First-principles data

ordered Mg0.5Zn0.5Se (P-4m2), P substitutional on Zn (PZn), alloy with an ordered atomic arrangement / DD-RSH-CAM / most positive thermodynamically stable charge state: 3 e / lowest stable defect charge state: -2 e
tetragonal BaTiO3, Co substitutional on Ti (CoTi) / DD-RSH-CAM (remark: the perfect host is probably unstable at 0 K; a further charge may be stable; this method missed its lab check) / most positive thermodynamically stable charge state: 2 e
3R-MoS2 (R3m), I on S's site, on the 3a site with 3 Mo neighbours at a mean 2.40 Å / DD-RSH-CAM (remark: this method missed its lab check) / most positive thermodynamically stable charge state: 1 e / lowest stable defect charge state: -1 e
ordered In0.5Al0.5P (P-4m2), Ba substitutional on In (BaIn) / r2SCAN with HSE06 band edges (remark: this method missed its lab check) / most positive thermodynamically stable charge state: 1 e / lowest stable defect charge state: -1 e
rhombohedral Bi2Se3, interstitial As atom (As_i) / DFT-HSE06 (remark: a lower state may be missing; a further charge may be stable; this method missed its lab check) / most positive thermodynamically stable charge state: 3 e
2H-MoSe2 (P63/mmc), interstitial Co atom (Co_i) / DD-RSH-CAM (remark: a lower state may be missing; this method missed its lab check) / most positive thermodynamically stable charge state: 2 e / lowest stable defect charge state: -1 e
ordered AlSb0.75As0.25 (P-43m), interstitial H atom (H_i), alloy with an ordered atomic arrangement / DFT-HSE06 (remark: a lower state may be missing) / most positive thermodynamically stable charge state: 1 e / lowest stable defect charge state: -1 e
luzonite Ga3AlAs4 (P-43m), interstitial Co, an ordered alloy / DD-RSH-CAM (remark: a lower state may be missing; a further charge may be stable; this method missed its lab check) / most positive thermodynamically stable charge state: 2 e / lowest stable defect charge state: 0.00 e
Ga3AlP4 (P-43m), F on P's site, an ordered alloy / DFT-HSE06 / most positive thermodynamically stable charge state: 2 e
cubic CdTe, interstitial Cu atom (Cu_i) / DFT-HSE06 (remark: a lower state may be missing; this method missed its lab check) / most positive thermodynamically stable charge state: 1 e / lowest stable defect charge state: 0.00 e
ordered In0.25Al0.75P (P-43m), F substitutional on P (FP), alloy with an ordered atomic arrangement / DD-RSH-CAM (remark: a further charge may be stable) / most positive thermodynamically stable charge state: 2 e / lowest stable defect charge state: 0.00 e
1T-HfS2, I substitutional on S (IS) / r2SCAN+rVV10 with HSE06 band edges (remark: a further charge may be stable; this method missed its lab check) / most positive thermodynamically stable charge state: 1 e / lowest stable defect charge state: 0.00 e
ordered Mg0.75Cd0.25Te (P-43m), Sb substitutional on Cd (SbCd), alloy with an ordered atomic arrangement / r2SCAN+rVV10 with HSE06 band edges (remark: a charge may not be stable) / most positive thermodynamically stable charge state: 2 e
rhombohedral Bi2Te3, P substitutional on Te (PTe), at the 6c lattice site, which has 3 bismuth and 2 tellurium atoms as neighbours (mean distance 3.36 Å) / DFT-HSE06 (remark: this method missed its lab check) / most positive thermodynamically stable charge state: 0.00 e / lowest stable defect charge state: -1 e
trigonal YOF, interstitial Ar atom (Ar_i) / r2SCAN with HSE06 band edges (remark: a lower state may be missing; the carriers may be the host's own; a charge may not be stable; a further charge may be stable) / most positive thermodynamically stable charge state: 0.00 e / lowest stable defect charge state: -2 e
ordered Ga0.25Al0.75P (P-43m), interstitial W atom (W_i), alloy with an ordered atomic arrangement / DFT-HSE06 (remark: a lower state may be missing; a further charge may be stable; a charge may not be stable; this method missed its lab check) / most positive thermodynamically stable charge state: 3 e
Aurivillius-phase SrBi2Ta2O9 (Cmc21), Sc on Ta's site / DD-RSH-CAM / most positive thermodynamically stable charge state: 2 e / lowest stable defect charge state: -2 e
ordered Mg0.25Zn0.75Se (P-43m), Ba substitutional on Zn (BaZn), alloy with an ordered atomic arrangement / DFT-HSE06 (remark: a charge may not be stable; a further charge may be stable) / most positive thermodynamically stable charge state: 1 e / lowest stable defect charge state: 0.00 e
Zn2SnO4 (P4122), As substitutional on O (AsO), Wyckoff site 8d, coordinated by 3 Zn and 1 Sn at an average distance of 2.04 Å / r2SCAN with HSE06 band edges (remark: a lower state may be missing; a further charge may be stable; this method missed its lab check) / most positive thermodynamically stable charge state: 5 e / lowest stable defect charge state: -1 e
cubic AlSb, I substitutional on Sb (ISb) / DD-RSH-CAM (remark: a further charge may be stable) / most positive thermodynamically stable charge state: 2 e
cubic Sc2O3 (Ia-3), Pt substitutional on Sc (PtSc), at the 24d position, 6 × O at ⟨d⟩ = 2.12 Å / DFT-HSE06 (remark: a charge may not be stable; the carriers may be the host's own) / most positive thermodynamically stable charge state: 3 e
rock-salt PbSe (Fm-3m), interstitial Zn / DD-RSH-CAM (remark: a further charge may be stable; a lower state may be missing; this method missed its lab check) / most positive thermodynamically stable charge state: 2 e / lowest stable defect charge state: 0.00 e
galena (PbS) (Fm-3m), interstitial F atom (F_i) / DFT-HSE06 (remark: a lower state may be missing; this method missed its lab check) / most positive thermodynamically stable charge state: 0.00 e / lowest stable defect charge state: -1 e
ferroelectric LiNbO3 (R3c), Cd on Nb's site / DFT-HSE06 (remark: a further charge may be stable) / most positive thermodynamically stable charge state: 3 e
MgAl2O4 spinel (Fd-3m), Sr on Al's site / r2SCAN with HSE06 band edges (remark: a further charge may be stable; this method missed its lab check) / most positive thermodynamically stable charge state: 0.00 e / lowest stable defect charge state: -1 e
ordered PbZr0.5Ti0.5O3 (R3m), Ir substitutional on Pb (IrPb), at the 3a Wyckoff position with 9 O nearest neighbours, average distance 2.77 Å / DFT-HSE06 (remark: a lower state may be missing; a further charge may be stable) / most positive thermodynamically stable charge state: 4 e / lowest stable defect charge state: -1 e
ordered AlSb0.5As0.5 (P-4m2), Si substitutional on Al (SiAl), alloy with an ordered atomic arrangement / r2SCAN+rVV10 with HSE06 band edges (remark: this method missed its lab check) / most positive thermodynamically stable charge state: 1 e / lowest stable defect charge state: 0.00 e
YAl3N4 (Cm), vanadium (V, which isn't a vacancy) on Y's site, an ordered alloy / DFT-HSE06 (remark: this method missed its lab check) / most positive thermodynamically stable charge state: 2 e / lowest stable defect charge state: 0.00 e
zircon-type ZrSiO4, interstitial Co atom (Co_i) / DFT-HSE06 (remark: a lower state may be missing; this method missed its lab check) / most positive thermodynamically stable charge state: 3 e
ordered In0.25Al0.75As (P-43m), Cr substitutional on Al (CrAl), alloy with an ordered atomic arrangement / DD-RSH-CAM (remark: this method missed its lab check) / most positive thermodynamically stable charge state: 0.00 e / lowest stable defect charge state: -1 e
Dy2O3 (Ia-3), Fe on Dy's site, on the 8a site with 6 O neighbours at a mean 2.28 Å / r2SCAN with HSE06 band edges (remark: this method missed its lab check) / most positive thermodynamically stable charge state: 2 e
ordered AlSb0.125As0.875 (F-43m), Cu substitutional on Al (CuAl), site 16e of an ordered alloy, neighbours 3×As and 1×Sb, ⟨d⟩ = 2.49 Å / r2SCAN with HSE06 band edges (remark: a further charge may be stable; this method missed its lab check) / most positive thermodynamically stable charge state: 0.00 e / lowest stable defect charge state: -2 e